First-principles data

r²SCAN gives Bi2InAu2 [P6_3/mmc] (pressurized to 4 GPa) an electronic DOS in a window of about ±0.2 eV centered on the Fermi energy of 0.328 states/eV per atom.
HSE06 gives GaMg2Zr [I4/mmm] an elastic stiffness constant C44 of 27.34 GPa.
PET-OMat-S (machine-learned potential) gives V2FeSi2 [P4/mbm] (remark: doubtful: it relaxed to a cell whose proportions differ from the given one's by over 8%) an isotropic shear modulus μ (Hill approximation) of 99.60 GPa, a Young's modulus (Voigt–Reuss–Hill average) of 253.5 GPa, an elastic stiffness constant C11 of 347.9 GPa, an elastic stiffness constant C12 of 113.8 GPa, an elastic stiffness constant C13 of 153.2 GPa and an elastic stiffness constant C33 of 192.6 GPa.
r2SCAN+rVV10 gives Cu2CaAs2 [P4/nmm] a reflectance R at λ = 589 nm of 33.02 %, an index of refraction at 589 nm of 3.109, an index of refraction at 193 nm of 1.950 and an absorption index k at 193 nm of 2.020.